Computed values

1. tetragonal Na₂Au intermetallic (space group I4/mcm): r2SCAN, from the optical spectrum Drude plasma energy ħω_p 5.90 eV
2. tetragonal sodium mercury iodide NaHgI (space group P4/nmm): r2SCAN+rVV10 atomic volume 31 Å3/atom
3. tetragonal ZnMg₂AsN (space group P4/mmm): DFT (r2SCAN) clamped-ion permittivity ε_∞ computed with the r2SCAN functional 12.01
4. trigonal yttrium silver cadmium phosphide YAgCdP₂ (space group P3m1): r2SCAN+rVV10 (remark: without LO-TO splitting) maximum zone-center phonon frequency (no LO-TO splitting) 291 cm-1